First-principles data

a Si dangling bond (backed by three O) near the interface of SiO2 on Si0.5Ge0.5(001) strained to Si, 3.6 Å into the amorphous SiO2 from interface 2, total charge 0, reaction: Si-H + HF → Si-F + H2; HISS (remark: one path at one site in one model; the reactants have a lower arrangement; not checked against measurements); forward barrier: 1.29 eV; reaction energy (final less initial state): -1.55 eV
near-interface Ge dangling-bond defect backed by one Ge and two Si at SiO₂ on relaxed Si₀.₇₅Ge₀.₂₅(001), 1.4 Å into the Si0.75Ge0.25 from interface 1, total charge 0, reaction: Ge• + H2O → Ge-OH + H; RPBE (remark: one path at one site in one model; the released atom ends up bonded, not free; more than one step, with one saddle converged; not checked against measurements); forward barrier: 1.41 eV
a regular Al-O bond near the interface of Al2O3 on As-terminated In0.5Ga0.5As(001), 1.0 Å into the amorphous Al2O3 from interface 1, the upper As-terminated (001) face of In0.5Ga0.5As against Al2O3, total charge 0, reaction: Al-O + HCl → Al-Cl + H-O; HSE06 (remark: one path at one site in one model; the bonds that change differ from those named; an end point may not be fully relaxed; more than one step, with one saddle converged; the path dips below its start; not checked against measurements); forward barrier: 1.48 eV
vacant O site near the boundary between a nitrided SiO₂ film and the polar faces of the 4H polytype of SiC, 0.4 Å into the amorphous SiO2 from interface 1, the Si face, (0001), of 4H-SiC against nitrided SiO2, total charge 0, reaction: Si-Si + HF → Si-F + H-Si; HISS (remark: one path at one site in one model; may include a change elsewhere in the stack; not checked against measurements); forward barrier: 1.18 eV; reverse barrier: 2.70 eV; reaction energy (final less initial state): -1.53 eV
gallium dangling bond back-bonded to three nitrogen atoms near the interface of SiO₂ with the (1-100) surface of GaN, 0.7 Å into the GaN from interface 2, total charge +1, reaction: Ga-H + H on an anion → bare Ga + H2; HSE06 (remark: one path at one site in one model; the reactants have a lower arrangement; not checked against measurements); forward barrier: 0.07 eV; reaction energy (final less initial state): -0.23 eV